We ran DFT-r2SCAN on Mg₂Na₃S₆U in #12 and found that its Pugh ratio (K/G) is 1.66, its longitudinal wave velocity is 5.00 km/s, its vt is 2.89 km/s, its average speed of sound is 3.20 km/s, its θD is 347 K and its κ_min is 0.79 W m-1 K-1.
When Al₃C₃Cr₄Hf₂ in #15 is calculated with DFT-r2SCAN (remark: metallic, and in good metals electrons carry most of the heat), the Pugh ratio (K/G) is 1.13, the longitudinal wave velocity is 6.61 km/s, the vt is 4.21 km/s, the average speed of sound is 4.63 km/s, the θD is 593 K and the κ_min is 1.6 W m-1 K-1.
We ran DFT-r2SCAN on Sr2PtSi3 in Fmmm (remark: metallic, and in good metals electrons carry most of the heat) and found that its Pugh ratio (K/G) is 1.51, its longitudinal wave velocity is 5.07 km/s, its vt is 3.01 km/s, its average speed of sound is 3.33 km/s, its θD is 348 K and its κ_min is 0.76 W m-1 K-1.
When Y4Mg3Pd in P4/mmm is calculated with DFT-r2SCAN (remark: metallic, and in good metals electrons carry most of the heat), the Pugh ratio (K/G) is 2.08, the longitudinal wave velocity is 4.43 km/s, the vt is 2.40 km/s, the average speed of sound is 2.68 km/s, the θD is 269 K and the κ_min is 0.59 W m-1 K-1.
When Co₂CrMn₅ in #139 is calculated with DFT-r2SCAN (remark: metallic, and in good metals electrons carry most of the heat), the Pugh ratio (K/G) is 1.38, the longitudinal wave velocity is 5.45 km/s, the vt is 3.31 km/s, the average speed of sound is 3.66 km/s, the θD is 465 K and the κ_min is 1.2 W m-1 K-1.
When F₆In₂SnZn in #148 is calculated with DFT-r2SCAN, the Pugh ratio (K/G) is 3.09, the longitudinal wave velocity is 3.53 km/s, the vt is 1.68 km/s, the average speed of sound is 1.89 km/s, the θD is 223 K and the κ_min is 0.60 W m-1 K-1.
When CuIr₂Si₃Sr₂ in #38 is calculated with DFT-r2SCAN (remark: metallic, and in good metals electrons carry most of the heat), the Pugh ratio (K/G) is 1.64, the longitudinal wave velocity is 5.10 km/s, the vt is 2.95 km/s, the average speed of sound is 3.28 km/s, the θD is 366 K and the κ_min is 0.86 W m-1 K-1.
We ran DFT-r2SCAN on LaNi₂P₂Y in #164 (remark: metallic, and in good metals electrons carry most of the heat) and found that its Pugh ratio (K/G) is 2.09, its longitudinal wave velocity is 5.66 km/s, its vt is 3.06 km/s, its average speed of sound is 3.41 km/s, its θD is 388 K and its κ_min is 0.96 W m-1 K-1.
When Fe₃NiP₄ in #6 is calculated with DFT-r2SCAN (remark: metallic, and in good metals electrons carry most of the heat), the Pugh ratio (K/G) is 1.31, the longitudinal wave velocity is 7.21 km/s, the vt is 4.44 km/s, the average speed of sound is 4.90 km/s, the θD is 645 K and the κ_min is 1.8 W m-1 K-1.
We ran DFT-r2SCAN on Ca2Au3Ga4Al in P-4m2 (remark: metallic, and in good metals electrons carry most of the heat) and found that its Pugh ratio (K/G) is 3.18, its longitudinal wave velocity is 3.79 km/s, its vt is 1.78 km/s, its average speed of sound is 2.01 km/s, its θD is 220 K and its κ_min is 0.56 W m-1 K-1.
When La3Cu4Al2 in C2/m is calculated with DFT-r2SCAN (remark: metallic, and in good metals electrons carry most of the heat), the Pugh ratio (K/G) is 2.79, the longitudinal wave velocity is 4.04 km/s, the vt is 1.99 km/s, the average speed of sound is 2.24 km/s, the θD is 240 K and the κ_min is 0.58 W m-1 K-1.
When CsTmS2 in P63/mmc is calculated with r2SCAN+rVV10, the Pugh ratio (K/G) is 1.65, the longitudinal wave velocity is 4.05 km/s, the vt is 2.34 km/s, the average speed of sound is 2.60 km/s, the θD is 256 K and the κ_min is 0.53 W m-1 K-1.
We ran DFT-r2SCAN on K3Ir2H9 in P63/mmc and found that its Pugh ratio (K/G) is 1.92, its longitudinal wave velocity is 2.94 km/s, its vt is 1.63 km/s, its average speed of sound is 1.82 km/s, its θD is 222 K and its κ_min is 0.58 W m-1 K-1.
When Mg₅Pd₆Zr in #71 is calculated with DFT-r2SCAN (remark: metallic, and in good metals electrons carry most of the heat), the Pugh ratio (K/G) is 3.32, the longitudinal wave velocity is 4.57 km/s, the vt is 2.12 km/s, the average speed of sound is 2.39 km/s, the θD is 280 K and the κ_min is 0.76 W m-1 K-1.
We ran DFT-r2SCAN on PtTiZn in #194 (remark: metallic, and in good metals electrons carry most of the heat) and found that its Pugh ratio (K/G) is 2.98, its longitudinal wave velocity is 4.63 km/s, its vt is 2.23 km/s, its average speed of sound is 2.51 km/s, its θD is 304 K and its κ_min is 0.84 W m-1 K-1.
When La₅O₂Zn₂ in #46 is calculated with r2SCAN+rVV10 (remark: metallic, and in good metals electrons carry most of the heat), the Pugh ratio (K/G) is 3.28, the longitudinal wave velocity is 3.69 km/s, the vt is 1.72 km/s, the average speed of sound is 1.93 km/s, the θD is 194 K and the κ_min is 0.45 W m-1 K-1.
We ran r2SCAN+U+rVV10 on Cs₅FeO₄ in #14 and found that its Pugh ratio (K/G) is 2.88, its longitudinal wave velocity is 2.80 km/s, its vt is 1.36 km/s, its average speed of sound is 1.53 km/s, its θD is 155 K and its κ_min is 0.35 W m-1 K-1.
When CoZn2 in Cmcm is calculated with DFT-r2SCAN (remark: metallic, and in good metals electrons carry most of the heat), the Pugh ratio (K/G) is 2.53, the longitudinal wave velocity is 4.92 km/s, the vt is 2.50 km/s, the average speed of sound is 2.81 km/s, the θD is 361 K and the κ_min is 1.0 W m-1 K-1.
We ran DFT-r2SCAN on Al₂Cu₄Sr₃ in #12 (remark: metallic, and in good metals electrons carry most of the heat) and found that its Pugh ratio (K/G) is 1.82, its longitudinal wave velocity is 4.00 km/s, its vt is 2.25 km/s, its average speed of sound is 2.50 km/s, its θD is 263 K and its κ_min is 0.59 W m-1 K-1.
We ran r2SCAN+rVV10 on AuBO₃ in #14 and found that its Pugh ratio (K/G) is 2.37, its longitudinal wave velocity is 4.15 km/s, its vt is 2.16 km/s, its average speed of sound is 2.41 km/s, its θD is 318 K and its κ_min is 0.92 W m-1 K-1.
We ran r2SCAN+rVV10 on C₁₀H₁₄ in #14 and found that its Pugh ratio (K/G) is 2.32, its longitudinal wave velocity is 3.49 km/s, its vt is 1.83 km/s, its average speed of sound is 2.04 km/s, its θD is 300 K and its κ_min is 0.97 W m-1 K-1.
When Ba3Pd4Ag2 in C2/m is calculated with DFT-r2SCAN (remark: metallic, and in good metals electrons carry most of the heat), the Pugh ratio (K/G) is 3.05, the longitudinal wave velocity is 3.20 km/s, the vt is 1.53 km/s, the average speed of sound is 1.72 km/s, the θD is 173 K and the κ_min is 0.40 W m-1 K-1.
We ran DFT-r2SCAN on As₃Ni₄Sr₂Zn in #115 (remark: metallic, and in good metals electrons carry most of the heat) and found that its Pugh ratio (K/G) is 2.13, its longitudinal wave velocity is 4.88 km/s, its vt is 2.62 km/s, its average speed of sound is 2.93 km/s, its θD is 339 K and its κ_min is 0.85 W m-1 K-1.
We ran DFT-r2SCAN on Cu₆Ge₂Y in #123 (remark: metallic, and in good metals electrons carry most of the heat) and found that its Pugh ratio (K/G) is 2.50, its longitudinal wave velocity is 4.91 km/s, its vt is 2.51 km/s, its average speed of sound is 2.81 km/s, its θD is 343 K and its κ_min is 0.93 W m-1 K-1.